First-principles data

Within r²SCAN, the •Si≡N3 defect near the interface of Si3N4 on polar-face GaN (interface 2 between GaN (N face, (000-1)) and amorphous Si3N4, 5.1 Å into the Si3N4) (remark: one site in one model; one charge is only metastable; the glass itself may hold the carrier; the same calculation in HSE06 missed its lab check) is found to have a transition level above valence band of GaN (0/-1) of 2.40 eV.
an N vacancy near the interface of pseudomorphic Al0.25Ga0.75N on GaN(0001) (6.2 Å into the GaN from interface 2, the N face, (000-1), of GaN against Al0.25Ga0.75N, at a site bonded to 4 Ga) was studied in HISS (remark: one site in one model; a metastable level in HSE06; the same calculation in HSE06 missed its lab check), where its transition level above valence band of GaN (+3/+2) equals 0.92 eV and its transition level above valence band of GaN (+2/+1) equals 0.86 eV.